Simulation summary

[MACE-MPA-0 (machine-learned potential)] NiMn2O3 [P-3m1]: mean atomic volume = 11.0 Å³ per atom
[r²SCAN] NiPtCoMn, (110)-oriented film, around 8 Å in thickness, indices relative to the ordered structure's axes: calculated band-gap energy = 0.00 eV
[GGA-PBEsol] Na4H3F [Pm-3m]: density ρ = 1.780 g/cc, average nearest-neighbor distance ⟨dNN⟩ = 2.369 Å, lattice parameter along the a axis = 4.738 Å, average distance from F to its 6 nearest neighbors = 2.369 Å, average distance from H to its 6 nearest neighbors = 2.369 Å
[GGA-PBEsol] NaK3Te2O8 [P-3m1]: E_form = -1.40 eV per atom